Compound & Symmetry & Functional & Remark & Result \\
\hline
Ga1 Rh5 Ti6 & Immm, no. 71 & r2SCAN & - & electron occupation of the 4p subshell per gallium atom 2.7; occupied Ga 4p band centre relative to E_F -3.12 eV \\
AgNiCo2F8 & Cmmm & r²SCAN+U & elastically unstable & mass density 4.96 g/cm³ \\
Cu2 Ru1 Sc1 & P4/mmm, no. 123 & r2SCAN & - & wavelength of the dip in reflectivity 400 nm; reflectance at the dip minimum 57 % \\
gallium(III) sulfide & I4_1md, no. 109 & r²SCAN+rVV10 & - & CBM effective mass 0.51 mₑ \\
As1 Au1 La1 & Cm, no. 8 & r2SCAN & - & distance between the nearest gold and arsenic atoms 2.55 angstrom; distance between the nearest lanthanum and gold atoms 3.05 angstrom \\
B15 Ir12 Zr4 & P-1, no. 2 & r2SCAN & - & B–B nearest-neighbor distance 1.76 angstrom; distance between the nearest iridium and boron atoms 2.13 angstrom; distance between the nearest zirconium and boron atoms 2.54 angstrom \\
Cu2 Na2 Se4 Th1 & C2/m, no. 12 & r²SCAN shifted to the HSE06 gap & - & calculated blueshift of the absorption onset from the bandgap 0.64 eV; lowest photon energy with direct absorption coefficient α_dir ≥ 10 μm⁻¹ 3.00 eV; α_direct at λ = 589 nm 0.75 per μm; theoretical maximum power conversion efficiency of a 0.5 μm thick solar cell from direct absorption 15.0 % \\
Cs2 Pb2 Te6 U1 & C2/m, no. 12 & HSE06 & - & calculated band gap 1.37 eV \\
Ca4YAg5 & P4/mmm & r2SCAN & - & optical reflectivity R at 450 nm 48 %; optical reflectivity R at 550 nm 60 %; optical reflectivity R at 633 nm 62 %; optical reflectivity R at 650 nm 61 % \\
ottemannite tin sesquisulfide & - & r²SCAN+rVV10 & - & average QTAIM atomic volume of Sn 19.5 Å^3; average QTAIM atomic volume of S 26.6 Å^3 \\
Ba1 O6 Sr2 Te1 & R-3, no. 148 & r2SCAN & - & distance between the nearest tellurium and oxygen atoms 1.94 angstrom; distance between the nearest strontium and oxygen atoms 2.50 angstrom; distance between the nearest barium and oxygen atoms 2.61 angstrom \\
Al1 Co2 & Cmmm, no. 65 & r2SCAN & - & volume-normalized absorption cross section of a small nanosphere in water (400–700 nm) 19 μm²/μm³; volume-normalized absorption cross section of a small nanosphere in water (700–1350 nm) 5.4 μm²/μm³ \\
B3 Ba1 Cs1 H12 & P2_12_12, no. 18 & r2SCAN & - & electron occupation of the 5p subshell per cesium atom 6.0; centre of gravity of the occupied Cs 5p states with respect to the top of the valence band -5.63 eV; electron occupation of the 5p subshell per barium atom 6.0; centre of gravity of the occupied Ba 5p states with respect to the top of the valence band -10.13 eV; electron occupation of the 2p subshell per boron atom 2.9; centre of gravity of the occupied B 2p states with respect to the top of the valence band -0.65 eV \\
Al1 Br4 H1 & C2/c, no. 15 & r²SCAN+rVV10 shifted to the HSE06 gap & - & lowest photon energy with direct absorption coefficient α_dir ≥ 1 μm⁻¹ 5.13 eV; calculated blueshift of the absorption onset from the bandgap 0.15 eV; lowest photon energy with direct absorption coefficient α_dir ≥ 10 μm⁻¹ 5.55 eV; α_direct at λ = 589 nm 0.00 per μm; theoretical maximum power conversion efficiency of a 0.5 μm thick solar cell from direct absorption 0.0 % \\
HP2-silicon disulfide & P2_1/c, no. 14 & r2SCAN & - & electron occupation of the 3p subshell per silicon atom 2.2; electron occupation of the 3p subshell per sulfur atom 4.6; centre of gravity of the occupied S 3p states with respect to the top of the valence band -2.24 eV \\
Au2 Cs2 K2 O1 & C2/m, no. 12 & r2SCAN & - & atomic volume 35.3 A^3/atom \\
Cr1 Fe2 Zn1 & Cmm2, no. 35 & r2SCAN & - & Re ε_r at 633 nm wavelength -2.0; Im(ε) at 633 nm 26 \\
LaCe3Ac4N8 & R-3m & HSE06 & - & maximum magnitude of the atomic-sphere moment μ(Ce) 0.82 Bohr magnetons \\
Mg1 P1 Sr3 & Pm-3m, no. 221 & r²SCAN+rVV10 & - & magnetic moment 0.00 μ_B/atom \\
Fe1 O8 P2 Zn2 & P-1, no. 2 & HSE06 & - & maximum magnitude of the atomic-sphere moment μ(Fe) 3.54 Bohr magnetons \\
Br8 Cd2 Cs3 In1 & P-3m1, no. 164 & r²SCAN+rVV10 & - & electron effective mass for density of states calculations 0.64 mₑ; effective conduction band density of states (300 K) 1.3e+19 cm⁻³; energy separation to the next conduction band 0.99 eV; hole effective mass m_h* 1.5 mₑ; density of states effective mass of holes 2.5 mₑ; valence-band effective DOS at 300 K 9.8e+19 cm⁻³ \\
Ca3 Cu6 Ga5 & Immm, no. 71 & r2SCAN & - & volume-normalized absorption cross section of a small nanosphere in water (400–700 nm) 22 μm²/μm³; volume-normalized absorption cross section of a small nanosphere in water (700–1350 nm) 4.1 μm²/μm³ \\
Ba1 Ca1 Pb1 & Pnma, no. 62 & r2SCAN & - & distance between the nearest calcium and lead atoms 3.28 angstrom; distance between the nearest barium and lead atoms 3.62 angstrom \\
N1 O1 Pu2 & R-3m, no. 166 & HSE06 & - & calculated band gap 0.00 eV \\